[DFT-LDA] YSc3AlGaN6 in C2 (remark: doubtful: it includes the strain energy of another functional's geometry): energy of mixing from YSc4GaN6 and YAl4GaN6 in the C2 structure = 36.02 meV/atom